Computed values

Formula, Symmetry, System, Method, Remark, EA [eV]
CdBr2, -, "substitutional Zn impurity at the Cd site (ZnCd) in a sheet, 1 out of 12", PBEsol+D3(BJ), -, 3.32
Fr2TeS2, Cmc21, "(110) surface, 6.4 Å thick", TASK, -, 0.44
ordered W0.4Mo0.6SSe, Cm, "freestanding sheet, layer number N = 1", r2SCAN+D3(BJ), doubtful, 4.10
H2MnOCl2, Pnma, "(100) surface, 4.4 Å film", hybrid DFT (HSE06), -, 2.24
Ga2GeTe, I-42d, "(110) surface, 12.6 Å thick", hybrid DFT (HSE06), -, 3.82
Sr2CrN3, P-1, "(001) surface, 12.1 Å thick", HISS, -, 1.51
Na2AuCoO4, Amm2, "(010) surface, 5.4 Å thick", HISS, not the ground state, 3.05
KLiCu2Cl4, I222, "(001) surface, 12.0 Å film", DFT (LDA), -, 3.21